We ran PBEsol on CoSn$_2$ (cobalt distannide) (Fm$\bar{3}$m) (ε$_{biax}$ = -0.5% in the (001) plane) and found that its theoretical electronic band gap is 0.00 eV.

When LiFeF$_4$ (I$\bar{4}$) is calculated with HSE06, the theoretical electronic band gap is 6.03 eV.

When half-Heusler YPdSb (F$\bar{4}$3m) is calculated with LDA, the theoretical electronic band gap is 0.26 eV.

When TiAg$_2$ (P6/mmm) is calculated with PBEsol (remark: without LO-TO splitting), the highest-frequency Γ mode without LO–TO splitting is 199 cm⁻¹.

When Ba4FeCuO6 (C2/m) is calculated with r2SCAN+rVV10, the theoretical electronic band gap is 1.48 eV.

When TiSn$_3$SSe$_7$ (P3m1) is calculated with r2SCAN+D3(BJ), the directionally averaged hole effective mass (harmonic mean) is 0.191 mₑ.

We ran HSE06 on BaCu$_2$B$_2$ (I4/mmm) and found that its theoretical electronic band gap is 0.00 eV.

We ran PBEsol on Ge$_2$PtS$_2$Te (P3m1) and found that its formation energy per atom is -0.13 eV/atom.

We ran HSE06 on RuPt$_2$NiAl$_4$ (Cmmm) (remark: doubtful: it includes the strain energy of another functional's geometry) and found that its formation energy per atom is -1.00 eV/atom.

We ran HSEsol on Li$_2$AuBr (Fm$\bar{3}$m) and found that its theoretical electronic band gap is 0.53 eV.

We ran HSE06 on Zr$_2$RuPd (Fm$\bar{3}$m) (remark: without LO-TO splitting) and found that its highest-frequency Γ mode without LO–TO splitting is 195 cm⁻¹.

We ran SevenNet-l3i5 (machine-learned potential) on NbIrNiZn (I-4m2) and found that its G$_{VRH}$ is 37.20 GPa, its Young's modulus E in the Hill approximation is 105.0 GPa, its second-order elastic constant C$_{11}$ is 218.8 GPa, its second-order elastic constant C$_{12}$ is 162.8 GPa, its second-order elastic constant C$_{13}$ is 200.9 GPa and its second-order elastic constant C$_{33}$ is 270.6 GPa.

We ran r2SCAN on LiO (lithium peroxide) (P4$_2$/mmc) (at the lattice parameters of AgO) and found that its average DOS within approximately ±0.2 eV of the Fermi level is 1.264 states/eV per atom, its mean Fermi speed is 2.203 10⁵ m/s, its direction-averaged Drude plasma frequency is 4.215 eV, its intraband plasma frequency ω$_p$ (E ∥ ab) is 2.905 eV, its Drude plasma frequency for light polarized along c is 6.035 eV and its mean ρ$_0$ × λ over crystal directions is 9.145 10⁻¹⁶ Ω m².

When VRu$_3$ (Pmm2) is calculated with HSE06 (remark: doubtful: it includes the strain energy of another functional's geometry), the formation energy per atom is -0.12 eV/atom.

We ran PBEsol on Mg$_2$MnHgTe$_4$ (P3m1) (remark: not the ground state) and found that its compression modulus is 39 GPa.

When Na$_2$LaBiTe$_4$ (P2/m) is calculated with r2SCAN, the mean electronic dielectric constant ε$_∞$ is 8.549 and the n$_{avg}$ (long-wavelength limit, mean over directions) is 2.924.